First-principles data

| compound | case | method | remark | initial state (IS) energy with the noninteracting neutral passivated defect and H₂ gas molecule as the reference [eV] | transition state (TS) energy with the non-interacting neutral passivated defect and H₂ gas molecule as the reference [eV] | final-state energy relative to the isolated neutral passivated site and gas-phase H₂ [eV] |
|---|---|---|---|---|---|---|
| Si DB backed by three C atoms near the 4H-SiC(0001)/Al₂O₃ interface | 0.9 Å into the 4H-SiC from interface 1, the Si face, (0001), of 4H-SiC against Al2O3, total charge 0, reaction: Si-H + H′2 → Si-H′ + HH′ | RPBE | one path at one site in one model; the same calculation in HSE06 missed its lab check | 1.61 | 3.33 | 1.62 |